First-principles data

TaC in P63mc, neutral C vacancy (site 1 of 2), 32-atom cell by r²SCAN+rVV10 → density of states within about 0.4 eV of the Fermi level 0.368 states/eV per atom
Ga₆VNb in C2/m, #12 by DFT-PBEsol → density of states within about 0.4 eV of the Fermi level 0.287 states/eV per atom
Mo₂W₂NbC₅ in P3m1, #156, neutral tungsten monovacancy (site 2 of 2), cell size N_atoms = 40 by DFT-r2SCAN → density of states within about 0.4 eV of the Fermi level 0.297 states/eV per atom
Ba₂FeTaO₆ (barium iron tantalate) in P4/mmm, #123 by DFT-PBE → density of states within about 0.4 eV of the Fermi level 0.245 states/eV per atom, spin polarisation near the Fermi level -37.72 %, largest spin moment on one atom 3.105 μB
TiZr₂N₃ in P3̄m1, #164, tantalum dopant on a zirconium site, substitution level 1/8 by DFT-PBEsol → density of states within about 0.4 eV of the Fermi level 0.349 states/eV per atom
NiCoB in Fmmm, #69, neutral boron monovacancy, 24-atom supercell at -2.4% (100) epitaxial strain, {001} in tetragonal indexing by MS2 → density of states within about 0.4 eV of the Fermi level 0.619 states/eV per atom, spin polarisation near the Fermi level -27.47 %, net spin moment of the cell 11.45 μB, largest spin moment on one atom 1.450 μB
PtMnSb in F4̄3m, #216 by DFT-PBEsol → density of states within about 0.4 eV of the Fermi level 0.296 states/eV per atom, spin polarisation near the Fermi level 72.16 %, largest spin moment on one atom 3.786 μB; vs measured: ordered moment 4.02 μB (half-Heusler, for Mn, spin moment only, XMCD sum rules)
PtSSe in P2/m by PBE+D3(BJ) → density of states within about 0.4 eV of the Fermi level 0.193 states/eV per atom